First-principles data

[r²SCAN+rVV10] AlGaN2 [P3m1], -3% biaxial strain in the (11-20) plane: strain energy per atom = 25.57 meV per atom, direction-averaged in-plane stress σip (positive for tension) = -12.56 GPa
[Vashishta (force field)] zinc-blende InP [F-43m], -1.2% biaxial strain in the (110) plane: strain energy per atom = 2.817 meV per atom, direction-averaged in-plane stress σip (positive for tension) = -1.488 GPa
[GGA-PBE] In4Se3S, free-standing 2D crystal, +1% biaxial strain in its plane: strain energy per atom = 1.336 meV per atom, mean in-plane 2D stress (positive = tensile) = 0.619 N/m
[PET-MAD-S 1.6 (machine-learned potential)] AgZrGe [No. 139], +1% uniaxial strain along [110], other dimensions held: strain energy per atom = 1.541 meV per atom, uniaxial stress (tension positive) = 2.609 GPa
[SevenNet-l3i5 (machine-learned potential)] Ba2LaTaO6 [R-3], +2% biaxial strain in the (0001) plane: strain energy per atom = 8.405 meV per atom, direction-averaged in-plane stress σip (positive for tension) = 4.040 GPa
[rigid-ion Morse (force field)] SnZn2SiO6 [No. 146], +1.2% biaxial strain in the (0001) plane: strain energy per atom = 3.811 meV per atom, direction-averaged in-plane stress σip (positive for tension) = 4.926 GPa
[r2SCAN meta-GGA] NiIrTi2Si2 [No. 11], +1.5% uniaxial strain along [001], other dimensions held: strain energy per atom = 3.226 meV per atom, uniaxial stress (tension positive) = 5.064 GPa
[MACE-MPA-0 (machine-learned potential)] IGZO [No. 160], -1.5% uniaxial strain along [0001]: strain energy per atom = 1.410 meV per atom, uniaxial stress (tension positive) = -2.427 GPa
[r2SCAN meta-GGA] Zr3HfO8 [No. 38], +1% biaxial strain in the (010) plane, other dimensions held: strain energy per atom = 2.402 meV per atom, direction-averaged in-plane stress σip (positive for tension) = 3.826 GPa
[PET-OMat-S (machine-learned potential)] Ir6LaLuB4 [No. 191], +3% uniaxial strain along [0001], other dimensions held: strain energy per atom = 11.01 meV per atom, uniaxial stress (tension positive) = 8.514 GPa
[SevenNet-l3i5 (machine-learned potential)] RuMoSr2Ba2O8 [No. 38], +2% biaxial strain in the (001) plane: strain energy per atom = 7.786 meV per atom, direction-averaged in-plane stress σip (positive for tension) = 3.809 GPa
[MACE-MPA-0 (machine-learned potential)] skutterudite rhodium triantimonide, +1.2% biaxial strain in the (001) plane: strain energy per atom = 4.756 meV per atom, direction-averaged in-plane stress σip (positive for tension) = 2.413 GPa
[r2SCAN meta-GGA] Al2PAs [No. 160], +1.5% biaxial strain in the (0001) plane: strain energy per atom = 5.447 meV per atom, direction-averaged in-plane stress σip (positive for tension) = 2.670 GPa
[r2SCAN meta-GGA] wurtz-stannite SnCdLi2S4, +3.6% biaxial strain in the (001) plane: strain energy per atom = 13.37 meV per atom, direction-averaged in-plane stress σip (positive for tension) = 2.462 GPa
[PET-OMAD-S (machine-learned potential)] Ga2In4Sb3As3 [No. 115], +3% uniaxial strain along [110], other dimensions held: strain energy per atom = 5.508 meV per atom, uniaxial stress (tension positive) = 1.986 GPa
[MACE-MPA-0 (machine-learned potential)] Al2SnGeO6 [No. 146], +2.4% biaxial strain in the (0001) plane, other dimensions held: strain energy per atom = 16.14 meV per atom, direction-averaged in-plane stress σip (positive for tension) = 9.573 GPa